Computed values

Crystal; Space group; System; Method; Remark; VBM depth below vacuum [eV]
trigonal InGaS2; #156; nanosheet, 1L; HSE06@PBE; doubtful; 6.73
(010)-oriented orthorhombic Ga2AlPAs2 surface; #44; t_film = 5.9 Å; LDA; -; 5.52
monoclinic ZrSn3S8; #10; nanosheet, layer count 2; HSE06@PBE; -; 7.22
WSeTe; -; P_Se in a sheet, on 1 of 12 sublattice sites; HSE06; doubtful; 5.63